[r²SCAN+D3(BJ)-ATM] tetragonal ordered CuIn1.5Ga0.5 in No. 115, neutral missing In atom (site 2 of 3), supercell size: 24 atoms: N(E) within ~0.4 eV of EF = 0.354 states/eV per atom
[HSE06 hybrid DFT] Ni7GaAs2 in I4/mmm: N(E) within ~0.4 eV of EF = 0.279 states/eV per atom
[r²SCAN+SOC] tetragonal AuIn5Sc in No. 123, neutral Sc-on-In antisite (12-fold site), supercell size: 28 atoms: N(E) within ~0.4 eV of EF = 0.438 states/eV per atom
[r2SCAN meta-GGA] monoclinic titanium disilicide in No. 15, Mn dopant on a Ti site, 1 out of 10: N(E) within ~0.4 eV of EF = 0.275 states/eV per atom, spin polarization ratio near the Fermi energy = 3.53 %, M_tot per cell = 3.255 μB, largest local magnetic moment (spin contribution) = 3.025 μB